an intermediate species in the gas-phase formation of CrO2(SiH2Cl)Cl from CrO2Cl2 and SiH2 via insertion (S = 0, new bonds formed and old bonds not yet broken) was studied in ωB97X-D3(BJ), where its Cr-Cl internuclear distance for the bond broken in going from reactants to products equals 2.34 Å, its Mayer bond index of the Cr-Cl bond that the reaction cleaves equals 0.62, its r_Cr–Si (bond formed during the reaction) equals 2.61 Å, its bond order (Mayer) of the Cr–Si bond formed on going from reactants to products equals 0.55, its r_Si–Cl (bond formed during the reaction) equals 2.22 Å and its bond order (Mayer) of the Si–Cl bond formed on going from reactants to products equals 0.74. Within ωB97X-D3(BJ), the gas-phase ligand exchange CrO2Cl2 + Si2H6 → CrH(O)2Cl + SiH3SiH2Cl is found to have a R_Cr–Cl (reacting bond in reactant 1) of 2.11 Å, a BO_Mayer(Cr–Cl) of the reacting bond in reactant 1 of 1.05, a Cr Hirshfeld charge (first reactant) of 0.70 e, a Si–H bond length (reacting bond, second reactant) of 1.49 Å, a Mayer bond order of the reacting Si-H bond in the second reactant of 0.95 and a Hirshfeld charge q(Si) at the reaction centre of the second reactant of 0.2 e. Within ωB97X-D3(BJ), gaseous CrCl2 (name: chromium dichloride) is found to have a distance from central Cr to ligand Cl of 2.177 Å and a Cl–Cr–Cl angle of 144 °. an intermediate complex in the ligand exchange CrO2Cl2 + BH3 → CrH(O)2Cl + BH2Cl in the gas phase (S = 0, new bonds formed and old bonds not yet broken) was studied in ωB97X-D3(BJ), where its Cr-Cl internuclear distance for the bond broken in going from reactants to products equals 2.31 Å, its Mayer bond index of the Cr-Cl bond that the reaction cleaves equals 0.65, its B-H internuclear distance for the bond broken in going from reactants to products equals 1.32 Å, its Mayer bond index of the B-H bond that the reaction cleaves equals 0.48, its r_Cr–H (bond formed during the reaction) equals 1.70 Å and its bond order (Mayer) of the Cr–H bond formed on going from reactants to products equals 0.43.